r²SCAN gives orthorhombic Sr3PtAg (space group Cmmm) a ħω_p (intraband, unscreened) of 1.92 eV, a minimum unscreened ħω_p over polarizations of 1.68 eV, a lowest-energy plasmon of 5.98 eV, a −ε′/ε″ (633 nm) of 0.62, an αs (opaque sample) of 45 % and a visible light transmission (VLT) through a 10 nm film of 51 %.
r²SCAN gives tetragonal PtZn8 (space group I4/mmm) a ħω_p (intraband, unscreened) of 7.80 eV, a minimum unscreened ħω_p over polarizations of 7.38 eV, a lowest-energy plasmon of 13.16 eV, a −ε′/ε″ (633 nm) of 1.2, an αs (opaque sample) of 21 % and a visible light transmission (VLT) through a 10 nm film of 18 %.
r²SCAN gives tetragonal LaPdP (space group I41md) a ħω_p (intraband, unscreened) of 1.60 eV, a minimum unscreened ħω_p over polarizations of 1.19 eV, a lowest-energy plasmon of 13.61 eV, an αs (opaque sample) of 55 %, a visible light transmission (VLT) through a 10 nm film of 30 % and a hyperbolic bandwidth of 0.00 eV.
r²SCAN predicts that monoclinic CaMgPtGa (space group C2/m) has a ħω_p (intraband, unscreened) of 4.44 eV, a minimum unscreened ħω_p over polarizations of 3.34 eV, a lowest-energy plasmon of 12.06 eV, a −ε′/ε″ (633 nm) of 0.63, an αs (opaque sample) of 35 % and a visible light transmission (VLT) through a 10 nm film of 34 %.
r²SCAN predicts that orthorhombic Ba6ZnIn5 (space group Cmmm) has a ħω_p (intraband, unscreened) of 3.50 eV, a minimum unscreened ħω_p over polarizations of 3.35 eV, a lowest-energy plasmon of 9.43 eV, a −ε′/ε″ (633 nm) of 0.59, an αs (opaque sample) of 37 % and a visible light transmission (VLT) through a 10 nm film of 34 %.
r²SCAN gives rhombohedral CaAu4ZnGa2 (space group R-3m) a ħω_p (intraband, unscreened) of 6.27 eV, a minimum unscreened ħω_p over polarizations of 3.96 eV, a lowest-energy plasmon of 11.63 eV, a −ε′/ε″ (633 nm) of 0.64, an αs (opaque sample) of 27 % and a visible light transmission (VLT) through a 10 nm film of 25 %.
r²SCAN+rVV10 predicts that rhombohedral Zr2BBr2 (space group R-3m) has a ħω_p (intraband, unscreened) of 3.59 eV, a minimum unscreened ħω_p over polarizations of 0.56 eV, a lowest-energy plasmon of 19.50 eV, an onset of interband transitions of 1.00 eV, an αs (opaque sample) of 64 % and a visible light transmission (VLT) through a 10 nm film of 70 %.
r²SCAN predicts that tetragonal La3Ta2N6 (space group I4/mmm) has a ħω_p (intraband, unscreened) of 2.81 eV, a minimum unscreened ħω_p over polarizations of 0.36 eV, a lowest-energy plasmon of 1.19 eV, a transparency bandwidth above the plasmon resonance of 0.99 eV, an αs (opaque sample) of 69 % and a visible light transmission (VLT) through a 10 nm film of 66 %.
r²SCAN gives monoclinic Rh4SiAs3 (space group Pm) a ħω_p (intraband, unscreened) of 3.06 eV, a minimum unscreened ħω_p over polarizations of 2.23 eV, a lowest-energy plasmon of 21.05 eV, an αs (opaque sample) of 50 %, a visible light transmission (VLT) through a 10 nm film of 21 % and a hyperbolic bandwidth of 0.00 eV.
r²SCAN gives Pd2ZnAl4 (space group P4/mmm) a ħω_p (intraband, unscreened) of 6.84 eV, a minimum unscreened ħω_p over polarizations of 6.66 eV, a lowest-energy plasmon of 16.59 eV, an αs (opaque sample) of 34 %, a visible light transmission (VLT) through a 10 nm film of 23 % and a hyperbolic bandwidth of 0.00 eV.
r²SCAN gives orthorhombic Pt2RhGe (space group Fmmm) a ħω_p (intraband, unscreened) of 3.13 eV, an αs (opaque sample) of 40 %, a visible light transmission (VLT) through a 10 nm film of 14 % and a mean interband ε″ (800–2500 nm) of 41.
r²SCAN+rVV10 gives orthorhombic Sr2TlN (space group Cmcm) a ħω_p (intraband, unscreened) of 2.75 eV, a minimum unscreened ħω_p over polarizations of 0.82 eV, a lowest-energy plasmon of 9.42 eV, an αs (opaque sample) of 53 %, a visible light transmission (VLT) through a 10 nm film of 48 % and a hyperbolic bandwidth of 1.56 eV.
r²SCAN predicts that hexagonal HfPdGa (space group P-62c) has a ħω_p (intraband, unscreened) of 1.83 eV, a minimum unscreened ħω_p over polarizations of 1.00 eV, a lowest-energy plasmon of 14.99 eV, an αs (opaque sample) of 46 %, a visible light transmission (VLT) through a 10 nm film of 18 % and a hyperbolic bandwidth of 0.00 eV.
r²SCAN predicts that orthorhombic Zr5Pt (space group Cmmm) has a ħω_p (intraband, unscreened) of 3.70 eV, a minimum unscreened ħω_p over polarizations of 2.97 eV, a lowest-energy plasmon of 15.44 eV, a −ε′/ε″ (633 nm) of 0.30, an αs (opaque sample) of 35 % and a visible light transmission (VLT) through a 10 nm film of 23 %.
r²SCAN gives orthorhombic Th3SnC (space group Cmcm) a ħω_p (intraband, unscreened) of 3.08 eV, a minimum unscreened ħω_p over polarizations of 2.23 eV, a lowest-energy plasmon of 14.40 eV, a −ε′/ε″ (633 nm) of 0.13, an αs (opaque sample) of 41 % and a visible light transmission (VLT) through a 10 nm film of 25 %.
r²SCAN predicts that tetragonal Li5Hg4Pb (space group P4/mmm) has a ħω_p (intraband, unscreened) of 7.31 eV, a minimum unscreened ħω_p over polarizations of 5.30 eV, a lowest-energy plasmon of 9.85 eV, a −ε′/ε″ (633 nm) of 1.5, an αs (opaque sample) of 16 % and a visible light transmission (VLT) through a 10 nm film of 27 %.
r²SCAN gives tetragonal MnRhPdAl (space group I-4m2) a ħω_p (intraband, unscreened) of 3.49 eV, a minimum unscreened ħω_p over polarizations of 3.32 eV, a lowest-energy plasmon of 16.95 eV, an αs (opaque sample) of 42 %, a visible light transmission (VLT) through a 10 nm film of 19 % and a hyperbolic bandwidth of 0.00 eV.
r²SCAN gives θ-dinickel silicide (space group P63/mmc) a ħω_p (intraband, unscreened) of 5.66 eV, a minimum unscreened ħω_p over polarizations of 4.76 eV, a lowest-energy plasmon of 19.80 eV, a −ε′/ε″ (633 nm) of 0.18, an αs (opaque sample) of 43 % and a visible light transmission (VLT) through a 10 nm film of 36 %. Experimentally, Ni2Si (Pnma) has a plasma energy of 2.4 eV (optical).
r²SCAN gives tetragonal Ca3Ag2In (space group P4/mmm) a ħω_p (intraband, unscreened) of 5.51 eV, a minimum unscreened ħω_p over polarizations of 4.41 eV, a lowest-energy plasmon of 10.39 eV, a −ε′/ε″ (633 nm) of 0.99, an αs (opaque sample) of 31 % and a visible light transmission (VLT) through a 10 nm film of 49 %.
r²SCAN+rVV10 gives monoclinic TiTaTe4 (space group P2/m) a ħω_p (intraband, unscreened) of 3.45 eV, a minimum unscreened ħω_p over polarizations of 0.98 eV, a lowest-energy plasmon of 17.80 eV, an αs (opaque sample) of 57 %, a visible light transmission (VLT) through a 10 nm film of 55 % and a hyperbolic bandwidth of 0.23 eV.
r²SCAN predicts that Ca3Pd7Ga4 (space group C2/m) has a ħω_p (intraband, unscreened) of 3.19 eV, a minimum unscreened ħω_p over polarizations of 2.45 eV, a lowest-energy plasmon of 11.41 eV, a −ε′/ε″ (633 nm) of 0.39, an αs (opaque sample) of 37 % and a visible light transmission (VLT) through a 10 nm film of 30 %.
r²SCAN gives orthorhombic Sr3Au2Ga3 (space group Cmcm) a ħω_p (intraband, unscreened) of 3.04 eV, a minimum unscreened ħω_p over polarizations of 2.05 eV, a lowest-energy plasmon of 11.53 eV, a −ε′/ε″ (633 nm) of 0.61, an αs (opaque sample) of 37 % and a visible light transmission (VLT) through a 10 nm film of 40 %.
r²SCAN gives monoclinic Ti8C4N3 (space group C2/m) a ħω_p (intraband, unscreened) of 3.58 eV, a minimum unscreened ħω_p over polarizations of 3.40 eV, a lowest-energy plasmon of 12.30 eV, an αs (opaque sample) of 48 %, a visible light transmission (VLT) through a 10 nm film of 34 % and a hyperbolic bandwidth of 0.00 eV.
r²SCAN predicts that La2NiGa2 (space group C2/m) has a ħω_p (intraband, unscreened) of 2.81 eV, a minimum unscreened ħω_p over polarizations of 1.86 eV, a lowest-energy plasmon of 12.42 eV, a −ε′/ε″ (633 nm) of 0.09, an αs (opaque sample) of 43 % and a visible light transmission (VLT) through a 10 nm film of 28 %.
r²SCAN predicts that HfZrNi4Ga2 (space group P-6m2) has a ħω_p (intraband, unscreened) of 4.46 eV, a minimum unscreened ħω_p over polarizations of 3.46 eV, a lowest-energy plasmon of 15.05 eV, an αs (opaque sample) of 48 %, a visible light transmission (VLT) through a 10 nm film of 30 % and a hyperbolic bandwidth of 0.00 eV.
r²SCAN predicts that orthorhombic CaLaPt2Zn4 (space group Amm2) has a ħω_p (intraband, unscreened) of 4.07 eV, a minimum unscreened ħω_p over polarizations of 2.53 eV, a lowest-energy plasmon of 12.22 eV, a −ε′/ε″ (633 nm) of 0.27, an αs (opaque sample) of 38 % and a visible light transmission (VLT) through a 10 nm film of 29 %.
r²SCAN gives hexagonal HfNiAs (space group P-6m2) a ħω_p (intraband, unscreened) of 4.49 eV, a minimum unscreened ħω_p over polarizations of 4.23 eV, a lowest-energy plasmon of 18.09 eV, an onset of interband transitions of 0.60 eV, an αs (opaque sample) of 52 % and a visible light transmission (VLT) through a 10 nm film of 28 %.
r²SCAN predicts that tetragonal Ca3ScPt4 (space group P4/mmm) has a ħω_p (intraband, unscreened) of 5.01 eV, a minimum unscreened ħω_p over polarizations of 4.50 eV, a lowest-energy plasmon of 10.77 eV, a −ε′/ε″ (633 nm) of 1.2, an αs (opaque sample) of 32 % and a visible light transmission (VLT) through a 10 nm film of 39 %.
r²SCAN gives MgRuIn (space group Cmcm) a ħω_p (intraband, unscreened) of 3.58 eV, a minimum unscreened ħω_p over polarizations of 3.18 eV, a lowest-energy plasmon of 15.36 eV, an αs (opaque sample) of 52 %, a visible light transmission (VLT) through a 10 nm film of 25 % and a hyperbolic bandwidth of 0.00 eV.
r²SCAN gives LaNiCu (space group C2/m) a ħω_p (intraband, unscreened) of 3.59 eV, a minimum unscreened ħω_p over polarizations of 3.22 eV, a lowest-energy plasmon of 11.20 eV, a −ε′/ε″ (633 nm) of 0.05, an αs (opaque sample) of 41 % and a visible light transmission (VLT) through a 10 nm film of 23 %.
r²SCAN gives orthorhombic MgPtAl4 (space group Cmcm) a ħω_p (intraband, unscreened) of 5.94 eV, a minimum unscreened ħω_p over polarizations of 4.43 eV, a lowest-energy plasmon of 16.29 eV, a −ε′/ε″ (633 nm) of 0.34, an αs (opaque sample) of 29 % and a visible light transmission (VLT) through a 10 nm film of 15 %.
r²SCAN predicts that Zn4GaAl4 (space group I4/mmm) has a ħω_p (intraband, unscreened) of 10.92 eV, a minimum unscreened ħω_p over polarizations of 10.62 eV, a lowest-energy plasmon of 14.39 eV, a −ε′/ε″ (633 nm) of 0.78, an αs (opaque sample) of 12 % and a visible light transmission (VLT) through a 10 nm film of 7 %.